DFT results

When the gas-phase dissociation Hf(SiMe3)(OMe)3 → Hf(SiMe3)(OMe)2 + OCH3 is calculated with PBE0-D3(BJ)//ωB97X-D3(BJ) (remark: not checked against measurements), the ΔE_diss(0 K) is 5.30 eV.